With DFT (r2SCAN), we obtain for rhombohedral Li3Ta6W2Ir8Al5Sn3 (space group R3m) a formation energy of -0.61 eV/atom.
Calculations on orthorhombic TaWTe4 (space group Pmn2_1) with r2SCAN+rVV10 yield a formation energy of -0.26 eV/atom.
Calculations on orthorhombic InAl3Sb4 (space group Pmn2_1) with DFT (r2SCAN) yield a formation energy of -0.26 eV/atom.
With DFT (PBEsol), we obtain for hexagonal Sc2AsS (space group P6_3/mmc) a formation energy of -1.70 eV/atom.
With DFT (r2SCAN), we obtain for orthorhombic La3PTe2 (space group Immm) a formation energy of -1.87 eV/atom.
Calculations on monoclinic Al12Hf35N25 (space group C2/m) with DFT (r2SCAN) yield a formation energy of -1.45 eV/atom.
Calculations on cubic Ni3SnN (space group Pm-3m) with DFT (r2SCAN) yield a formation energy of -0.01 eV/atom.
With r2SCAN+rVV10, we obtain for trigonal Nb10S16F3 (space group P3m1) a formation energy of -1.54 eV/atom.
Calculations on monoclinic SrPr11MgBr35 (space group Pm) with r2SCAN+rVV10 yield a formation energy of -2.12 eV/atom.
Calculations on trigonal Ba2XeO6 (space group P-3m1) with r2SCAN+rVV10 yield a formation energy of -1.27 eV/atom.
With DFT (r2SCAN), we obtain for orthorhombic LiBaAlTe3 (space group Cmcm) a formation energy of -1.22 eV/atom.
Calculations on trigonal LaMgAgAs2 (space group P3m1) with r2SCAN+rVV10 yield a formation energy of -1.02 eV/atom.
Calculations on Zr2O2SeS (space group P4/nmm) with r2SCAN+rVV10 yield a formation energy of -2.75 eV/atom.
With r2SCAN+rVV10, we obtain for orthorhombic NiIrGe2 (space group Pmn2_1) a formation energy of -0.35 eV/atom.
With DFT (r2SCAN), we obtain for Ta3MoNi2 (space group Fmm2) a formation energy of -0.18 eV/atom.
Calculations on Hf4Ta2TlPbB8 (space group Pmm2) with DFT (r2SCAN) yield a formation energy of -0.75 eV/atom.
With revTPSS, we obtain for trigonal Pt3Au3Zn2Al4 (space group P-3m1) a formation energy of -0.55 eV/atom.
Calculations on triclinic Y3BiO6 (space group P-1) with DFT (r2SCAN) yield a formation energy of -3.15 eV/atom.
With DFT (r2SCAN), we obtain for triclinic Ba8Sr8Ca7GdMo8O47N (space group P1) a formation energy of -2.90 eV/atom.
Experiment gives LaPt (Cmcm) a formation enthalpy of -199 kJ/mol (298 K, high temperature calorimetry). With DFT (PBEsol), we obtain for hexagonal LaPt (space group P6_3/mmc) a formation energy of -1.05 eV/atom.
Calculations on orthorhombic VCrB3 (space group Cmcm) with DFT (r2SCAN) yield a formation energy of -0.58 eV/atom.
Calculations on Ba3Ir7O18 (space group R-3m) with DFT (r2SCAN) yield a formation energy of -1.35 eV/atom.
With r2SCAN+rVV10, we obtain for tetragonal KIr4Al3Ge (space group P4/nmm) a formation energy of -0.75 eV/atom.
With DFT (r2SCAN), we obtain for tetragonal CsPrRu4SiAs3 (space group P4mm) a formation energy of -0.72 eV/atom.